Relaxed structures from a DFT study of (CH3)3CNH2 adsorbed on Ru(0001) precovered with 2.0 CH2CHCHCH2 per nm²

They can include metastable forms and reference structures, such as a clean host or a free molecule. Learned potentials proposed many of the starting structures, and made any amorphous part.

A slab (C12H23NRu64), relaxed in rev-vdW-DF2 with the first 32 atoms held:
100
Lattice="10.8425 0 0 -5.4212 9.3898 0 0 0 25" pbc="T T F"
Ru 0 1.565 6
Ru 2.711 1.565 6
Ru 5.421 1.565 6
Ru 8.132 1.565 6
Ru -1.355 3.912 6
Ru 1.355 3.912 6
Ru 4.066 3.912 6
Ru 6.777 3.912 6
Ru -2.711 6.26 6
Ru 0 6.26 6
Ru 2.711 6.26 6
Ru 5.421 6.26 6
Ru -4.066 8.607 6
Ru -1.355 8.607 6
Ru 1.355 8.607 6
Ru 4.066 8.607 6
Ru 1.355 0.783 8.138
Ru 4.066 0.783 8.138
Ru 6.777 0.783 8.138
Ru 9.487 0.783 8.138
Ru 0 3.13 8.138
Ru 2.711 3.13 8.138
Ru 5.421 3.13 8.138
Ru 8.132 3.13 8.138
Ru -1.355 5.477 8.138
Ru 1.355 5.477 8.138
Ru 4.066 5.477 8.138
Ru 6.777 5.477 8.138
Ru -2.711 7.825 8.138
Ru 0 7.825 8.138
Ru 2.711 7.825 8.138
Ru 5.421 7.825 8.138
Ru 0.014 1.549 10.223
Ru 2.7 6.271 10.249
Ru 2.711 1.556 10.288
Ru 5.428 1.563 10.269
Ru 8.133 1.572 10.279
Ru -1.34 3.916 10.251
Ru 1.361 3.911 10.265
Ru 4.064 3.897 10.263
Ru 6.789 3.906 10.27
Ru -2.7 6.258 10.274
Ru -0.001 6.261 10.278
Ru 5.427 6.265 10.262
Ru -4.057 8.616 10.274
Ru -1.345 8.602 10.279
Ru 1.353 8.611 10.278
Ru 4.066 8.589 10.27
Ru 1.354 0.797 12.332
Ru 6.791 0.769 12.313
Ru 9.477 0.769 12.32
Ru 5.43 3.138 12.296
Ru 2.695 3.171 12.349
Ru 1.352 5.446 12.35
Ru -1.361 5.508 12.329
Ru 4.088 5.461 12.343
Ru 6.793 5.486 12.299
Ru -2.713 7.808 12.318
Ru 0.004 7.818 12.328
Ru 2.68 7.853 12.336
Ru 4.084 0.77 12.403
Ru -0.01 3.119 12.403
Ru 5.455 7.817 12.384
Ru 8.077 3.154 12.454
C -0.259 1.733 14.144
C 2.589 4.742 14.2
H 9.694 1.032 14.286
C 3.981 6.861 14.309
H 1.662 5.355 14.419
H 3.025 7.457 14.37
C -0.518 3.121 14.485
C -1.877 3.66 14.494
C 3.85 5.444 14.474
C 5.215 7.589 14.533
H 0.634 1.262 14.597
C 7.763 2.892 14.604
N 4.149 1.006 14.656
H 4.955 1.642 14.729
H 2.474 3.774 14.724
H -1.939 4.73 14.748
H 3.316 1.6 14.771
H -0.013 7.929 14.774
H -2.525 7.986 14.831
H 7.83 1.846 14.922
H 6.878 3.415 14.981
H 4.641 4.915 15.019
H 6.029 6.989 14.961
H 5.109 8.562 15.025
H 0.228 3.665 15.077
H 0.946 9.181 15.606
C 0.035 8.565 15.68
C 4.203 0.036 15.805
C -2.471 8.559 15.777
H -3.385 9.168 15.859
H -2.457 7.843 16.613
H 0.128 7.903 16.554
C 4.255 0.856 17.103
H 5.152 1.495 17.128
H 3.366 1.501 17.195
H 4.285 0.193 17.98

A slab (C12H23NRu64), relaxed in rev-vdW-DF2 with the first 32 atoms held:
100
Lattice="10.8425 0 0 -5.4212 9.3898 0 0 0 25" pbc="T T F"
Ru 0 1.565 6
Ru 2.711 1.565 6
Ru 5.421 1.565 6
Ru 8.132 1.565 6
Ru -1.355 3.912 6
Ru 1.355 3.912 6
Ru 4.066 3.912 6
Ru 6.777 3.912 6
Ru -2.711 6.26 6
Ru 0 6.26 6
Ru 2.711 6.26 6
Ru 5.421 6.26 6
Ru -4.066 8.607 6
Ru -1.355 8.607 6
Ru 1.355 8.607 6
Ru 4.066 8.607 6
Ru 1.355 0.783 8.138
Ru 4.066 0.783 8.138
Ru 6.777 0.783 8.138
Ru 9.487 0.783 8.138
Ru 0 3.13 8.138
Ru 2.711 3.13 8.138
Ru 5.421 3.13 8.138
Ru 8.132 3.13 8.138
Ru -1.355 5.477 8.138
Ru 1.355 5.477 8.138
Ru 4.066 5.477 8.138
Ru 6.777 5.477 8.138
Ru -2.711 7.825 8.138
Ru 0 7.825 8.138
Ru 2.711 7.825 8.138
Ru 5.421 7.825 8.138
Ru 1.366 3.906 10.237
Ru 0.003 1.561 10.273
Ru 2.714 1.562 10.286
Ru 5.431 1.558 10.277
Ru 8.129 1.567 10.271
Ru -1.359 3.906 10.266
Ru 4.069 3.917 10.268
Ru 6.788 3.912 10.267
Ru 5.425 6.242 10.285
Ru -2.707 6.26 10.281
Ru 0.011 6.257 10.255
Ru 2.719 6.257 10.269
Ru -4.066 8.602 10.265
Ru -1.338 8.607 10.265
Ru 1.361 8.606 10.257
Ru 4.077 8.599 10.255
Ru 4.085 0.802 12.319
Ru 6.764 0.786 12.344
Ru -0.001 3.141 12.332
Ru 2.741 3.131 12.34
Ru 5.411 3.122 12.315
Ru 8.135 3.147 12.311
Ru -1.381 5.47 12.337
Ru 4.073 5.479 12.313
Ru -2.703 7.84 12.297
Ru 2.715 7.831 12.329
Ru 5.431 7.79 12.334
Ru 1.385 0.769 12.384
Ru 9.466 0.817 12.386
Ru 1.387 5.473 12.402
Ru 6.777 5.456 12.406
Ru -0.036 7.838 12.405
C 1.236 4.066 14.154
C 2.882 9.362 14.163
H 0.277 3.484 14.338
H -0.997 5.61 14.323
C -0.046 6.23 14.3
H 5.329 8.22 14.309
C 5.397 9.352 14.282
H 2.872 8.247 14.363
C 1.277 0.531 14.545
C 9.564 0.633 14.499
C 1.166 5.479 14.516
H 7.398 0.435 14.604
H 2.094 3.513 14.583
C -0.196 7.641 14.567
H 7.69 3.085 14.744
N 6.782 5.646 14.676
H 5.182 3.407 14.837
H -3.203 6.201 14.798
H 6.005 6.315 14.759
H -1.18 7.97 14.919
H -3.373 9.224 14.894
H 1.291 1.485 15.085
H 9.555 1.558 15.082
H 1.973 5.929 15.101
H 0.631 8.124 15.102
C 7.778 3.629 15.705
C 5.299 4.005 15.759
H -2.066 4.091 15.753
C 6.67 4.672 15.816
H 4.489 4.755 15.773
H 7.693 2.899 16.526
H 5.168 3.334 16.622
C 6.822 5.464 17.124
H -3.042 5.97 17.164
H 6.033 6.229 17.213
H 6.748 4.795 17.994

A slab (C12H23NRu64), relaxed in rev-vdW-DF2 with the first 32 atoms held:
100
Lattice="10.8425 0 0 -5.4212 9.3898 0 0 0 25" pbc="T T F"
Ru 0 1.565 6
Ru 2.711 1.565 6
Ru 5.421 1.565 6
Ru 8.132 1.565 6
Ru -1.355 3.912 6
Ru 1.355 3.912 6
Ru 4.066 3.912 6
Ru 6.777 3.912 6
Ru -2.711 6.26 6
Ru 0 6.26 6
Ru 2.711 6.26 6
Ru 5.421 6.26 6
Ru -4.066 8.607 6
Ru -1.355 8.607 6
Ru 1.355 8.607 6
Ru 4.066 8.607 6
Ru 1.355 0.783 8.138
Ru 4.066 0.783 8.138
Ru 6.777 0.783 8.138
Ru 9.487 0.783 8.138
Ru 0 3.13 8.138
Ru 2.711 3.13 8.138
Ru 5.421 3.13 8.138
Ru 8.132 3.13 8.138
Ru -1.355 5.477 8.138
Ru 1.355 5.477 8.138
Ru 4.066 5.477 8.138
Ru 6.777 5.477 8.138
Ru -2.711 7.825 8.138
Ru 0 7.825 8.138
Ru 2.711 7.825 8.138
Ru 5.421 7.825 8.138
Ru 0.012 1.559 10.248
Ru 2.716 1.562 10.284
Ru 5.434 1.561 10.266
Ru 8.142 1.553 10.26
Ru -1.34 3.91 10.254
Ru 1.356 3.908 10.267
Ru 4.074 3.901 10.264
Ru 6.778 3.911 10.264
Ru -2.71 6.256 10.278
Ru 0.013 6.262 10.274
Ru 2.711 6.262 10.256
Ru 5.427 6.257 10.263
Ru -4.059 8.606 10.269
Ru -1.343 8.598 10.276
Ru 1.347 8.607 10.267
Ru 4.073 8.591 10.278
Ru 1.354 0.801 12.312
Ru 6.785 0.766 12.306
Ru 9.485 0.775 12.302
Ru 2.7 3.121 12.333
Ru 5.435 3.119 12.302
Ru -1.37 5.53 12.342
Ru 1.361 5.474 12.349
Ru 0.015 7.823 12.318
Ru -2.709 7.856 12.316
Ru 2.689 7.878 12.343
Ru 4.088 0.773 12.409
Ru -0.002 3.126 12.378
Ru 8.129 3.092 12.372
Ru 4.085 5.434 12.389
Ru 6.855 5.459 12.368
Ru 5.449 7.849 12.39
C 2.727 4.912 14.164
C -2.811 5.097 14.251
H 1.755 5.484 14.339
C 3.995 7.087 14.276
H 2.998 7.632 14.325
H -1.774 5.526 14.405
C 9.075 2.779 14.543
C -0.361 3.173 14.509
C 7.957 3.654 14.514
C 3.932 5.664 14.498
C 5.162 7.892 14.547
H 2.641 3.918 14.639
N 4.1 1.053 14.659
H 3.212 1.566 14.748
H 4.843 1.762 14.729
H 8.856 1.746 14.846
H -2.38 7.98 14.82
H 0.143 8.101 14.825
H 7.011 3.273 14.915
H -0.156 4.183 14.89
H 7.362 5.731 14.855
H 4.976 8.913 14.899
H 0.305 2.43 14.972
H 4.716 5.192 15.1
H 5.982 7.395 15.077
H 6.399 0.043 15.656
C 0.12 8.743 15.725
C 4.22 0.108 15.82
C -2.381 8.535 15.777
H -3.338 9.075 15.854
H -2.318 7.811 16.604
H 0.255 8.102 16.611
C 4.179 0.941 17.11
H 5.024 1.648 17.146
H 3.242 1.516 17.177
H 4.243 0.29 17.994

A slab (C12H23NRu64), relaxed in rev-vdW-DF2 with the first 32 atoms held:
100
Lattice="10.8425 0 0 -5.4212 9.3898 0 0 0 25" pbc="T T F"
Ru 0 1.565 6
Ru 2.711 1.565 6
Ru 5.421 1.565 6
Ru 8.132 1.565 6
Ru -1.355 3.912 6
Ru 1.355 3.912 6
Ru 4.066 3.912 6
Ru 6.777 3.912 6
Ru -2.711 6.26 6
Ru 0 6.26 6
Ru 2.711 6.26 6
Ru 5.421 6.26 6
Ru -4.066 8.607 6
Ru -1.355 8.607 6
Ru 1.355 8.607 6
Ru 4.066 8.607 6
Ru 1.355 0.783 8.138
Ru 4.066 0.783 8.138
Ru 6.777 0.783 8.138
Ru 9.487 0.783 8.138
Ru 0 3.13 8.138
Ru 2.711 3.13 8.138
Ru 5.421 3.13 8.138
Ru 8.132 3.13 8.138
Ru -1.355 5.477 8.138
Ru 1.355 5.477 8.138
Ru 4.066 5.477 8.138
Ru 6.777 5.477 8.138
Ru -2.711 7.825 8.138
Ru 0 7.825 8.138
Ru 2.711 7.825 8.138
Ru 5.421 7.825 8.138
Ru -1.364 3.917 10.232
Ru 0.006 1.557 10.264
Ru 2.715 1.561 10.278
Ru 5.424 1.557 10.293
Ru 8.139 1.561 10.265
Ru 1.373 3.917 10.256
Ru 4.072 3.902 10.259
Ru 6.772 3.912 10.27
Ru -2.716 6.253 10.28
Ru 0.006 6.252 10.273
Ru 2.711 6.262 10.279
Ru 5.436 6.256 10.261
Ru -4.053 8.605 10.266
Ru -1.353 8.604 10.278
Ru 1.364 8.604 10.258
Ru 4.064 8.61 10.274
Ru 1.371 0.762 12.314
Ru 6.787 0.767 12.312
Ru 0.026 3.119 12.339
Ru 2.712 3.122 12.305
Ru 5.432 3.11 12.326
Ru 8.111 3.114 12.321
Ru -1.316 5.522 12.335
Ru -2.709 7.824 12.313
Ru 0.022 7.845 12.31
Ru 5.422 7.859 12.333
Ru 4.057 0.772 12.418
Ru 9.488 0.785 12.386
Ru 1.3 5.475 12.365
Ru 4.053 5.471 12.364
Ru 6.801 5.483 12.411
Ru 2.694 7.837 12.362
C 4.118 7.019 14.147
C -0.095 4.797 14.207
C -1.297 2.552 14.286
H 8.558 3.109 14.317
H -1.054 5.335 14.445
H 5.016 7.665 14.376
C 9.46 1.125 14.534
C -0.119 3.349 14.469
C 5.541 4.964 14.509
C 4.252 5.608 14.49
C 6.812 5.62 14.584
H 3.214 7.528 14.553
N 4.268 0.979 14.674
H 5.298 1.003 14.717
H 5.529 3.886 14.74
H 0.717 5.345 14.721
H 3.962 1.956 14.778
H -1.638 7.682 14.782
H 8.506 0.773 14.943
H 6.827 6.663 14.917
H -3.608 9.32 14.901
H 10.333 0.676 15.025
H 0.717 2.907 15.018
H 7.625 5.025 15.01
H 3.418 5.097 14.98
H -0.122 8.055 15.632
C -1.22 8.129 15.703
C 3.751 0.189 15.844
C 2.229 0.289 15.86
H 1.904 1.332 16.008
H -1.558 7.539 16.569
H -3.609 9.072 16.678
H 5.438 0.742 17.119
C 4.338 0.801 17.125
H 4.048 1.86 17.224
H 3.972 0.265 18.013
